Compound, Space group, Theory, Result
Sc3Mg, "P63/mmc, no. 194", r²SCAN, site moments (Sc) 0.39 μB; site moments (Mg) 0.04 μB
barium selenite, "P21/c, no. 14", r²SCAN, "electrons per atom (filled shells, Ba 5p) 5.9; band centre from the valence band top (filled shells, Ba 5p) -10.43 eV; electrons per atom (filled shells, Se 4p) 2.2; band centre from the valence band top (filled shells, Se 4p) -4.51 eV; electrons per atom (filled shells, O 2p) 5.0; band centre from the valence band top (filled shells, O 2p) -2.19 eV"
Ba2TiVS6, "P-3m1, no. 164", r²SCAN, "band centre from the valence band top (filled shells, S 3p) -2.69 eV"
Ba2Cu5Si4, "C2/m, no. 12", r²SCAN, mean Bader charge (Ba) 1.24 e; mean Bader charge (Cu) -0.29 e; mean Bader charge (Si) -0.26 e